DFT results

compound & symmetry & system & method & remark & result \\
\hline
three-pulse thermal ALD process for NiSi$_{2}$ with Ni(CH$_{2}$CHCH$_{2}$)$_{2}$ first, SiH$_{4}$ second and H$_{2}$ third on Si-terminated NiSi$_{2}$(111) & - & doses: 10 Pa for 2 s then 100 Pa for 10 s then 100 Pa for 10 s, with 5 s purges & a mean-field microkinetic model on RPBE//rev-vdW-DF2 (worse than guessing on published processes) & this model missed its lab check; growth from the precursor alone may be false; the model has no sink for the precursor's carbon, so any that stays limits growth; saturation is unsure, as dense layers rebuild the surface; no growth of NiSi2, with solid C favoured; that may be false, as this functional puts deposition too far uphill; not yet steady & net GPC (Ni, 100 °C) 0.0057 atoms/nm²; net GPC (Si, 100 °C) 0.00 atoms/nm²; net GPC (Ni, 200 °C) 0.034 atoms/nm²; net GPC (Si, 200 °C) 0.00 atoms/nm² \\
silanol-terminated SiO$_{2}$ (α-cristobalite, (101) face) with 4.9 single ≡Si–OH sites per nm² & - & O atom (in CH3O3S; bonded to S) of the adsorbed product of the step OH* + MeSO3H → O3SMe* + H2O, surface concentration Γ = 0.61 nm⁻² & r²SCAN ΔSCF on r²SCAN+rVV10 geometries & its lab check passed, but had no case like this; the product may have lower forms & O 1s XPS binding energy referred to the vacuum level of the surface before adsorption and calibrated to a single measured peak 538.21 eV; O 1s chemical shift referenced to the substrate's own O 1s line 0.24 eV; initial-state contribution to the O 1s core-level shift relative to the substrate peak 0.08 eV; core-hole screening contribution to the O 1s BE shift relative to the substrate signal 0.16 eV \\
diamond cubic Si & Fd-3m & B on Si's site next to interstitial Si, charge 0, spin 1/2, about Cs symmetry, nucleus: Si with 4 Si at 2.32 to 2.35 Å, 6.67 Å from the atom with the most spin & r²SCAN on HSE06 geometries & this charge is never the stable one; the isotropic part lacks core polarization & isotropic hyperfine interaction with the ²⁹Si nucleus -18.1 MHz; axial spin-dipolar term b of the ²⁹Si A-tensor (A∥ = a$_{iso}$ + 2b) -1.86 MHz \\
β-ZrF4(100) & - & reaction Zr(NH2)2* + F* + NH3(g) → Zr(NH2)3* + HF(g) at a top Zr atom (originally bonded to 6 F), 1.54 nm² cell & rev-vdW-DF2//r²SCAN+rVV10 & not checked against measurements; a state may be metastable & energy of reaction for ligand uptake 0.99 eV \\
amorphous In-Ga-Zn oxide (In:Ga:Zn = 2:2:1) & - & In atom (with a share of the trapped electrons; neighbours O at 2.15, 2.17, 2.19 and 2.30 Å; nearest metal In at 2.91 Å; 2.95 Å from the defect) at interstitial H (charge -1; as a hydroxyl; nearest metals Zn at 2.5 Å, Ga at 2.5 Å, In at 2.8 Å, Zn at 2.8 Å and In at 3.0 Å) & r2SCAN & such values missed their lab check, which had only other elements; a learned potential made the glass; metals trap two of the electrons, and in HSE06 such forms are almost never as stable as charge +1 & ¹¹⁵In quadrupole coupling C_Q (eQV_zz/h) 122 MHz; η$_{Q}$ 0.31 \\
•Ga≡N3 defect near the interface of SiO$_{2}$ on polar-face Al$_{0.25}$Ga$_{0.75}$N & - & 0.6 Å into the Al0.25Ga0.75N from interface 1, the metal face, (0001), of Al0.25Ga0.75N against SiO2, total charge 0, reaction: Ga• + HF → Ga-F + H & LC-ωPBE & one path at one site in one model; the released atom ends up bonded, not free; an end point may not be fully relaxed; the start is hardly a minimum; more than one step, with one saddle converged; no saddle lies above both ends; not checked against measurements & ΔE‡ (forward) 0.00 eV \\
W$_{5}$Si$_{3}$ & I4/mcm & Si vacancy (VSi) & RPBE + transition-state theory with r²SCAN vibrations & the same calculation in r2SCAN missed its lab check on diffusion in compounds; a lower path may exist & log10 of the basal-plane defect diffusion coefficient in cm²/s at 300 °C -46.0 \\
the gas-phase ion-pair formation e⁻ + NiCl(OH) → Ni(OH)⁺ + Cl⁻ + e⁻ & - & - & r²SCAN-D4//ωB97X-D3(BJ) & not checked against measurements & thermochemical threshold E$_{th}$(0 K) 9.21 eV \\
hydroxylated monoclinic ZrO2(-111), with 4.5 bridging OH per nm² & - & N atom (in C6H17N2OZr; bonded to 2 C and Zr, and to Zr of the surface) of the adsorbed product of the step O-Zr(NEtMe)3* + H2O → O-Zr(NEtMe)2(OH)* + HNEtMe (earlier: Zr(NEtMe)4 binds at O-H and loses NEtMe as HNEtMe), coverage 0.75 per nm² & PBEsol ΔSCF on r²SCAN+rVV10 geometries & its lab check passed, but had no case like this; the product may have lower forms & N 1s XPS binding energy referred to the vacuum level of the surface before adsorption and calibrated to a single measured peak 402.88 eV \\
ZnCl$_{2}$ adsorbed on the hydroxylated bixbyite In$_{2}$O$_{3}$ (111) surface (3.4 bridging OH nm⁻²) & - & undissociated, 0.56 molecules/nm² & r²SCAN+rVV10 & a bond of the surface opens & closest bonding distance of adsorbate Cl to surface In 2.62 angstrom; closest bonding distance of adsorbate Zn to surface O 1.95 angstrom; smallest H-acceptor separation among surface-donated O-H···Cl hydrogen bonds 2.37 angstrom; largest Δr(Zn–Cl) upon adsorption 0.295 angstrom \\
aqueous cleavage of the Si-O bond of Si(CH2Cl)(OH)2-OSiH3 (a cluster model of a low-k film or a silane's monolayer) by acid hydrolysis with H3O⁺ & - & 1 M etchant, 3 more waters treated explicitly, associative channel, distinct from the lowest-lying path found & r²SCAN-D4/SMD//B3LYP-D4 & this method missed its lab check; probably too high, as the hydronium must stay beside the bond & Gibbs energy of activation at 25 °C taken as the largest increase from the reactants or any preceding minimum 99.3 kJ mol⁻¹ \\
InGaZnO$_{4}$ (amorphous, 6.9 surface OH per nm²) & - & C atom (bonded to 3 H and N; one of 6 alike) of intact adsorbed SiH(NMe2)3, surface concentration Γ = 0.86 nm⁻² & HSE06 ΔSCF on r²SCAN+rVV10 geometries & not checked against measurements; one small patch, and a learned potential made the glass; the surface is metastable, as it has a lower form; at best metastable, as a reacted form is lower & C 1s binding energy shift with respect to C bound to 3 H and one N in gaseous tris(dimethylamino)silane -0.73 eV \\
BHOC(CH$_{3}$)(CHC(CH$_{3}$)(O))* → BOC(CH$_{3}$)(CHC(CH$_{3}$)(O))* + H* on Mo(321) & - & - & RPBE//rev-vdW-DF2 & not checked against measurements & ΔE of reaction with adsorbates at infinite separation -0.11 eV \\
Y$_{2}$MgCu$_{2}$ & P4/mbm & geometry optimized at the r²SCAN level & HSE06 & - & areal ballistic conductance for transport normal to the (001) plane 0.601 ×10¹⁵ S/m²; areal ballistic conductance for transport normal to the (100) plane 0.611 ×10¹⁵ S/m²; areal ballistic conductance for transport normal to the (110) plane 0.602 ×10¹⁵ S/m²; areal ballistic conductance for transport normal to the (101) plane 0.656 ×10¹⁵ S/m²; areal ballistic conductance for transport normal to the (111) plane 0.664 ×10¹⁵ S/m² \\
ZnEt2 adsorbed on TiN(111), with a full layer of O in the places of the next N & - & coverage 0.68 per nm², intact & r²SCAN+rVV10 & an idealized termination & q$_{ads}$ (Bader, net) 0.10 e; adsorbate-induced work-function shift, Δφ -0.18 eV \\
the gas-phase dissociation Co(SiCl3)(CO)3 → Co(SiCl3)(CO)2 + CO & - & - & ωB97M-V//ωB97X-D3(BJ) & not checked against measurements; far from the other functionals; the double hybrid and the other functionals disagree; a ground state's spin is unsure & energy required to break the bond at T = 0 K 1.05 eV \\